First-principles data

## Pb2GeS4 [P21/c]
r²SCAN+rVV10 shifted to the HSE06 gap results
long-wavelength index of refraction: 2.73
high-frequency dielectric constant: 7.45
589 nm refractive index: 2.97
zero-frequency electronic birefringence Δn(0): 0.140
birefringence at a wavelength of 589 nm: 0.194
Abbe coefficient: 8.9

## Cs2Th2S5 [No. 64]
r²SCAN+rVV10 shifted to the HSE06 gap results
long-wavelength index of refraction: 2.37
high-frequency dielectric constant: 5.63
589 nm refractive index: 2.53
zero-frequency electronic birefringence Δn(0): 0.187
birefringence at a wavelength of 589 nm: 0.259
direct absorption onset at α = 1 μm⁻¹: 3.05 eV